- Ge2BiSbTe5 (#8): r2SCAN meta-GGA (remark: doubtful: it includes the strain energy of another functional's geometry) formation energy -0.06 eV per atom
- TiSiC2(11-20) (#156), d_slab = 6.5 Å: DFT (PBEsol) mean distance to the nearest neighbour 1.866 Å, distance between the film's outermost nuclei 5.096 Å, shortest distance between two atoms 1.795 Å
- GeBi2Te4 (R3m), sheet, 1 layer: HSE06 hybrid DFT (remark: doubtful) electron affinity 4.28 eV
- Bi2Te3 (R-3m), sheet, 2 layers: vdW-DF-cx ionization potential 5.07 eV [expt.: Bi2Te3 (R-3m): ionisation energy = 5.3 eV (photoemission threshold)]